Calculated properties

Compound; Space group; System; Functional; Mean distance to the closest neighbouring atom [Å]; Extent of the slab's atomic coordinates along the surface normal [Å]; Smallest interatomic separation [Å]
tetragonal Co4NiAl5; P4/mmm, No. 123; (110) slab, 8.0 Å film; GGA-PBEsol; 2.410; 6.233; 2.357